Simulation summary

H-passivated Si(100)-2×1 surface made up of H–Si–Si–H dimers, band of the antisymmetric deformation of CH3 bonded to C (2 modes per cell) at the reacting site after the step Si-H* + Si(nPr)Cl3 → Si-Si(nPr)Cl2* + HCl, 1.2 nm² cell
functional: r2SCAN+rVV10
remark: the product may have lower forms
intensity-weighted centroid of the harmonic frequencies: 1486 1/cm
harmonic frequency of the deuterated isotopologue (D replacing H): 1081 1/cm